Crystal, Symmetry, System, Method, Computed E_gap [eV], observed
NbTaP₂, Imm2, uniaxial [100] strain of +0.5%, DFT (PBEsol), 0.00, -
SnSe2, I-42d, on the lattice of GeSe2, HSE06@PBE, 1.88, unstrained SnSe2 (P-3m1): band gap = 1.03 eV
InSc₃Y₃N₇, R3m, "(0001) biaxial strain, ε∥ = +1.5%, ε⊥ = 0", r2SCAN meta-GGA, 0.70, -
B₄N₃As, P-6m2, -, HSE06 hybrid DFT, 0.44, -
CaH2O2, P-3m1, -0.75% biaxial strain in the (0001) plane, PBE0, 6.82, -
hexagonal La2O3, P-3m1, -1% uniaxial strain along [0001], HSE06@PBE, 5.75, "unstrained La2O3 (hexagonal, P-3m1): band gap = 5.8 eV"
SnC₇, P-43m, -, DFT-LDA, 1.40, -
InCdGaO₄, R3m, -, B3LYP, 2.57, -